DFT results

compound; space group; theory; long-wavelength refractive index; electronic part of the relative permittivity (ε_el); optical constant n at 589 nm; long-wavelength refractive-index anisotropy; Δn at 589 nm; photon energy at which the direct absorption coefficient reaches 1 μm⁻¹ [eV]
C13H6S12; P-1; r²SCAN+rVV10 shifted to the HSE06 gap; 2.15; 4.63; 2.38; 0.616; 0.816; 2.09